Crystal  Symmetry  Method  Remark  Result
zinc zirconium sulfide ZnZrS  P4/nmm, no. 129  HSE06  -  theoretical band gap Eg 0.0 eV
Cs1 F12 H12 N3 Sn4  R3, no. 146  r2SCAN  -  density 3.28 g/cm³; cohesive energy (E_coh) 3.70 eV atom⁻¹
Cs11La13N2Se3S20  Pm  r2SCAN  -  theoretical band gap Eg 1.4 eV
Sc2GeSe  P63/mmc  r2SCAN  -  E_form -1.4 eV atom⁻¹
B24 Li1 N24  P2/m, no. 10  r²SCAN+D4  -  E_form -1.3 eV atom⁻¹
manganese gallium oxide MnGaO₃  P1̄, no. 2  HSE06  -  E_form -1.9 eV atom⁻¹
(112̄) Ag2 Ge1 Hg1 S1 Se3 surface  Cm, no. 8  r²SCAN+rVV10  a learned potential puts a cut that couldn't be used 0.07 J/m² lower  electron affinity (semilocal DFT) 5.21 eV; ionization energy (IE) calculated with a semilocal XC functional 5.49 eV
(120) perovskite YTiO₃ surface  -  r2SCAN  may be polar  surface formation energy 1.5 J/m^2